Computed values

When orthorhombic Li2V(PO4)F2 (Pna21) is calculated with r²SCAN+U (remark: the magnetic order is undecided), the net moment is 0.20 μB/atom. We ran r2SCAN meta-GGA on monoclinic La2YRhO6 (Pc) and found that its net moment is 0.00 μB/atom. We ran r2SCAN meta-GGA on tetragonal V3Fe5Zn2 (P4mm) and found that its energy of formation is -0.05 eV/atom. When RbFeO2 (P21/c) is calculated with r²SCAN+U, the energy of formation is -1.78 eV/atom. When Be7B2C3 (R3m) is calculated with r²SCANh, the calculated band gap is 1.35 eV. We ran r2SCAN meta-GGA on orthorhombic La4BiO4I (Cmmm) and found that its net moment is 0.00 μB/atom. We ran r2SCAN meta-GGA on Ga3O4 (C2/m) and found that its volume is 11.4 Å³/atom. We ran r2SCAN meta-GGA on a (110)-oriented surface of monoclinic Ba2Mn2O5 (C2) (remark: may be polar) and found that its surface energy is 1.03 J/m2. When tetragonal Zr6AlGe (P-4) is calculated with r2SCAN meta-GGA, the energy of formation is -0.40 eV/atom. When rhombohedral CaZrP2 (R-3m) is calculated with HSE06 hybrid DFT, the calculated band gap is 0.00 eV. We ran r²SCAN+rVV10 on monoclinic AgNbSiS4 (P2/m) and found that its energy of formation is -0.81 eV/atom. When tetragonal FePd2Be3 (P4/mmm) is calculated with DFT (PBEsol), the bulk modulus is 196 GPa.